First-principles data

ordered CuIn0.5Ga0.5O2 [Pmma, orthorhombic], Sn atom occupying a Ga lattice site (Sn(Ga)), substituted fraction x = 1/4; r²SCAN; lattice constant a 11.56 Å; lattice constant b 3.174 Å; lattice constant c 5.552 Å; mean distance from the doped site to its 6 nearest neighbours 2.108 Å; change in volume per atom 3.713 %
HfSn2S5Se [Cm]; PBE+D3(BJ); lattice constant a 13.41 Å; lattice constant b 3.668 Å; lattice constant c 8.717 Å; density 5.242 g/cm³; mean distance to the nearest neighbour 2.569 Å; β of the conventional cell 104.4 °
BaSr2Ti3O9 [P-3m1]; PBE; lattice constant a 5.609 Å; lattice constant c 6.863 Å
MgCd4ZnS6 [P3m1, trigonal]; PBEsol; lattice constant a 4.045 Å; lattice constant c 19.88 Å